Calculated properties

Crystal  Case  Functional  Rise of the Mo (at 14.14 fs) [Å]  Rise of the Mo (at 26.44 fs) [Å]  Rise of the Mo (at 43.42 fs) [Å]  Rise of the Mo (at 62.4 fs) [Å]  Rise of the Mo (at 80.4 fs) [Å]  Rise of the Mo (at 105.36 fs) [Å]
S-modified Mo(100) (7.6 S nm⁻² added to the bare surface)  recoil ejection of Mo from the surface, kick along the outward normal to the Mo atom, which has 9 Mo-Mo and 4 Mo-S bonds to the surface and lies 1.25 Å below the highest atom, 0.79 nm² cell at 0 K, one trajectory after a recoil of 8.432 eV  r2SCAN molecular dynamics  0.57  1.01  1.55  2.08  2.53  3.04